formula, space group, case, functional, remark, result
BaSr2ZnF8, P2/m, "neutral Sr vacancy (V(Sr)), 36-atom simulation cell", MS0, -, net μ_spin per cell 2 μ_B; maximum local spin moment 0.166 μ_B
Th2S2SeH2, -, "As-for-Se substitution (As(Se)) in a sheet, 1/4 substitution", r2SCAN+D4, -, net μ_spin per cell 1 μ_B; maximum local spin moment 0.370 μ_B
Sc4CoCu3, P4/mmm, "Zn-for-Cu substitution (Zn(Cu)) (site 1 of 2), 1/12 substitution", r2SCAN meta-GGA, doubtful, net μ_spin per cell 2.441 μ_B
strontium orthogermanate, P21/c, "Pt-for-Ge substitution (Pt(Ge)), 1/4 substitution", DFT (PBEsol), -, net μ_spin per cell 2 μ_B; maximum local spin moment 0.706 μ_B
NaMgSO4F, C2/c, "neutral F vacancy (V(F)), 32-atom simulation cell", LAK, -, net μ_spin per cell 1 μ_B; maximum local spin moment 0.061 μ_B
GaAl3P3Sb, P3m1, "Zn substituting for Ga, 1 in 4", r2SCAN meta-GGA, "doubtful: the moment doesn't fit the electron count, so bands are partly filled on this k-mesh", net μ_spin per cell 0.556 μ_B; maximum local spin moment 0.072 μ_B
Ba5Nb4O15, P-3m1, "P-for-O substitution (P(O)) (site 3 of 3), 1/15 substitution", DFT-LDA, doubtful, net μ_spin per cell 0.125 μ_B; maximum local spin moment 0.084 μ_B
Ca3V2O8, C2/m, "K substituting for Ca (site 1 of 2), 8.33% K", mBEEF, doubtful, net μ_spin per cell 0.420 μ_B; maximum local spin moment 0.031 μ_B
MgNiO2, Pmmm, "Fe-for-Ni substitution (Fe(Ni)), 1/8 substitution", SOGGA11, "doubtful: the moment doesn't fit the electron count, so bands are partly filled on this k-mesh", net μ_spin per cell 2.216 μ_B; maximum local spin moment 3.377 μ_B
γ-indium(II) selenide, -, "Ir-for-In substitution (Ir(In)) (site 2 of 2), 1/14 substitution", TASK, -, net μ_spin per cell 2 μ_B; maximum local spin moment 1.197 μ_B
ZnTiSiO5, Cc, "Al substituting for Si, 1 in 4", TASK, -, net μ_spin per cell 1 μ_B; maximum local spin moment 0.708 μ_B
Na2LaO6I, R-3, "Ba-for-La substitution (Ba(La)), 1/7 substitution", HSE06+SOC, -, net μ_spin per cell 0.967 μ_B; maximum local spin moment 0.047 μ_B
Sc2Bi3SbTe9, Cm, "Zr-for-Bi substitution (Zr(Bi)) (site 1 of 3), 16.7% Zr doping", rVV10, -, net μ_spin per cell 1 μ_B; maximum local spin moment 0.459 μ_B
MgAl2GeN4, Pm, "neutral Mg on the Ge site (Mg(Ge)), 32-atom simulation cell", r2SCAN meta-GGA, -, net μ_spin per cell 2 μ_B
CsO4Br, I41/amd, "neutral Br vacancy (V(Br)), 24-atom simulation cell", HSE06 hybrid DFT, "doubtful: the run may have ended in a false, metastable or unconverged electronic or spin state", net μ_spin per cell 3 μ_B; maximum local spin moment 0.515 μ_B
sodium tetrathiotantalate, I-42m, "Ru-for-Ta substitution (Ru(Ta)), 1/5 substitution", BEEF-vdW, -, net μ_spin per cell 1 μ_B; maximum local spin moment 0.517 μ_B